formula & case & theory & remark & result \\
\hline
an isolated pair of neutral Sr and Mo atoms & lowest electronic state found & scalar-relativistic r2SCAN & the basis may hold a barely bound electron too tightly & ε$_{HOMO}$(R = 0.35 Å) -0.43 eV \\
pair of neutral B and Se atoms in vacuum & lowest electronic state found & scalar-relativistic r2SCAN & - & ε$_{HOMO}$(R = 0.1 Å) -2.83 eV; ε$_{HOMO}$(R = 0.125 Å) -2.70 eV; ε$_{HOMO}$(R = 0.15 Å) -2.65 eV; ε$_{HOMO}$(R = 0.2 Å) -2.64 eV; ε$_{HOMO}$(R = 0.25 Å) -2.69 eV; ε$_{HOMO}$(R = 0.3 Å) -2.71 eV \\